Computed values

At the r2SCAN level, a Ga atom (bonded to 4 O; 3.69 Å from the defect) at an O vacancy (charge 0; the missing O was bonded to 1 In, 1 Ga and 2 Zn; nearest metals Ga at 1.7 Å, Zn at 1.7 Å, In at 2.6 Å, Zn at 2.8 Å and Ga at 3.7 Å) in a-InGaZnO$_4$ model prepared by cooling at 3 K/ps (remark: not checked against measurements; a learned potential made the glass; with the core hole its sign may differ) shows an initial-state Ga 1s core-level binding energy shift relative to the Ga average in the defect-free film of 0.26 eV and a Ga 1s BE shift (initial state only, same atom, defective minus pristine) of 0.04 eV.